First-principles data

Within learned potential, on a structure that it relaxed and DFT didn't, the (001) surface plane of tetragonal Ti₄N₅ (I4/m, tetragonal) is found to have a H adsorption energy from a machine-learned potential (geometry optimized with that potential, not DFT) of -0.67 eV.

The (001) surface plane of tetragonal Ca₃Ni₄Si₄N₃ (I4/mmm, tetragonal) (slab: large) was studied in learned potential, on a structure that it relaxed and DFT didn't, where its H adsorption energy from a machine-learned potential (geometry optimized with that potential, not DFT) equals 0.03 eV.

Within learned potential, on a structure that it relaxed and DFT didn't, the (104) surface of FeNi4Zn3 (P4/mmm) (slab: large) is found to have a H adsorption energy from a machine-learned potential (geometry optimized with that potential, not DFT) of -0.609 eV, a CO adsorption energy from a machine learning potential (structure relaxed with that potential, not DFT) of -1.36 eV and a MLIP adsorption energy of H relative to that of CO (MLIP-relaxed structure, no DFT relaxation) of 0.76 eV.

Within learned potential, on a structure that it relaxed and DFT didn't, the (001) surface of MnPd3Ge2 (Pnma) is found to have a H adsorption energy from a machine-learned potential (geometry optimized with that potential, not DFT) of -0.18 eV.